compound, symmetry, method, result
RbGaCl₃, P2₁/c, r2SCAN+rVV10, absolute value of the nuclear quadrupole coupling constant of gallium 39.2 MHz; frequency of the uppermost Ga NQR line 19.9 MHz
KCuSe, Cmcm, r2SCAN+rVV10, absolute value of the nuclear quadrupole coupling constant of copper 43.3 MHz; frequency of the uppermost Cu NQR line 21.7 MHz; electric field gradient V_zz at Se -12.4 ×10²¹ V/m²; electric field gradient asymmetry η at the selenium nucleus 0.82
Na₃In₃CrO₈, R-3m, r2SCAN+U, absolute value of the nuclear quadrupole coupling constant of indium 159 MHz; frequency of the uppermost In NQR line 26.4 MHz; electric field gradient V_zz at Cr 11.2 ×10²¹ V/m²; electric field gradient asymmetry η at the chromium nucleus 0.01; absolute value of the nuclear quadrupole coupling constant of chromium 40.8 MHz; frequency of the uppermost Cr NQR line 20.4 MHz
MnNiCu₂, P4/mmm, r2SCAN, absolute value of the nuclear quadrupole coupling constant of nickel 5.08 MHz; frequency of the uppermost Ni NQR line 2.54 MHz; electric field gradient V_zz at Cu 1.54 ×10²¹ V/m²; electric field gradient asymmetry η at the copper nucleus 0.07; absolute value of the nuclear quadrupole coupling constant of copper 8.21 MHz; frequency of the uppermost Cu NQR line 4.11 MHz